{"compound": "HfSnS2Se2", "space_group": "P2/m", "system": "sheet, 1 layer", "method": "hybrid DFT (HSE06)", "remark": "doubtful: so small a gap may close between the k-points", "theoretical band gap [eV]": 0.09}
{"compound": "monoclinic InGaO3", "space_group": "C2/m", "system": "(100) surface, 12.7 Å film", "method": "GLLB-SC", "theoretical band gap [eV]": 4.00, "experimental value": "bulk InGaO3 (β-Ga2O3 type, C2/m): band gap 3.3 eV (approximate)"}
{"compound": "MgZnO2", "space_group": "P3m1", "system": "(11-20) surface, 6.6 Å film", "method": "HSE06@PBE", "theoretical band gap [eV]": 3.91, "experimental value": "Mg0.5Zn0.5O (alloy): band gap 4.5 eV (film)"}
{"compound": "w-boron nitride", "space_group": "P6₃mc, #186", "system": "(101̄0) surface plane, 6.6-Å-thick slab", "method": "hybrid DFT (HSE06)", "theoretical band gap [eV]": 5.55, "experimental value": "bulk BN (h-BN, P63/mmc): band gap 5.97 eV (approximate)"}
{"compound": "Cd₆S₅Te", "space_group": "P1, #1", "method": "HSE06@PBE", "theoretical band gap [eV]": 1.20}
{"compound": "Sb₂STe₂", "space_group": "R3m, #160", "method": "HSE06@PBE", "theoretical band gap [eV]": 0.65}
{"compound": "CrMn3O8", "space_group": "R-3m", "system": "sheet, 2 layers", "method": "PBE+D3(BJ)", "theoretical band gap [eV]": 0.00}
{"compound": "Sr₂HfZrO₆", "space_group": "P2₁/c, #14", "system": "(001) surface plane, 5.9-Å-thick slab", "method": "HSE06@PBE", "theoretical band gap [eV]": 4.65}